Calculated properties

TlAgHgSe3 (space group Cm) by r²SCAN+rVV10 -> calculated density 7.20 g/cm^3, decomposition energy (negative if stable) 35 meV/atom, cohesive energy (E_coh) 2.61 eV/atom, DOS at EF 0.02 per eV per atom
monoclinic Ge2OsSi21O48 (space group C2) by r²SCAN -> calculated density 3.04 g/cm^3, cohesive energy (E_coh) 6.25 eV/atom
orthorhombic Mg6GaSn2 (space group Immm) by OFR2 -> calculated density 3.47 g/cm^3, DOS at EF 0.30 per eV per atom
β-GaS (space group P63/mmc) by r²SCAN+rVV10 -> calculated density 3.91 g/cm^3, decomposition energy (negative if stable) -92 meV/atom, cohesive energy (E_coh) 3.83 eV/atom; vs observed: density 3.75 g/cm³ (hexagonal)
A-site-ordered perovskite CaMn3V4O12 by r²SCAN -> calculated density 4.98 g/cm^3, decomposition energy (negative if stable) 3 meV/atom, cohesive energy (E_coh) 5.80 eV/atom, DOS at EF 0.48 per eV per atom
orthorhombic Pd2TlPb3 (space group Fmm2) by r²SCAN -> calculated density 12.34 g/cm^3, decomposition energy (negative if stable) 7 meV/atom, cohesive energy (E_coh) 3.32 eV/atom, DOS at EF 0.41 per eV per atom
monoclinic SrLa7Ti8Sb8O48 (space group C2) by r²SCANh -> calculated density 5.41 g/cm^3
orthorhombic Fe5GaAl4 (space group Pmmm) by r²SCAN -> calculated density 6.03 g/cm^3, decomposition energy (negative if stable) 38 meV/atom, cohesive energy (E_coh) 4.24 eV/atom, DOS at EF 0.21 per eV per atom
tetragonal Ag6GeO4(SO4) (space group I41/amd) by r²SCAN -> calculated density 6.55 g/cm^3, decomposition energy (negative if stable) -15 meV/atom, cohesive energy (E_coh) 3.78 eV/atom, DOS at EF 0.02 per eV per atom
BaMo6Te3S3 (space group P-6) by r²SCAN+rVV10 -> calculated density 6.41 g/cm^3, decomposition energy (negative if stable) 15 meV/atom, cohesive energy (E_coh) 4.99 eV/atom, DOS at EF 0.10 per eV per atom
rhombohedral Li2TcI6 (space group R-3) by r²SCAN+rVV10 -> calculated density 4.96 g/cm^3, decomposition energy (negative if stable) -20 meV/atom, cohesive energy (E_coh) 2.79 eV/atom
rhombohedral CdGa2SnO6 (space group R3) by r²SCAN -> calculated density 6.99 g/cm^3, decomposition energy (negative if stable) 55 meV/atom, cohesive energy (E_coh) 4.48 eV/atom
CeCo3Ga2 (space group P-62m) by r²SCAN -> calculated density 8.26 g/cm^3, decomposition energy (negative if stable) 66 meV/atom, cohesive energy (E_coh) 4.27 eV/atom, DOS at EF 0.97 per eV per atom
In31SnN32 (space group Pm-3m) by r²SCANh -> calculated density 8.54 g/cm^3, decomposition energy (negative if stable) 184 meV/atom
Heusler YPd2Sn by r²SCAN -> calculated density 9.07 g/cm^3, decomposition energy (negative if stable) 27 meV/atom, cohesive energy (E_coh) 4.78 eV/atom, DOS at EF 0.46 per eV per atom
Bi3AsTe6 (space group R3m) by vdW-DF-cx -> calculated density 7.58 g/cm^3, decomposition energy (negative if stable) 13 meV/atom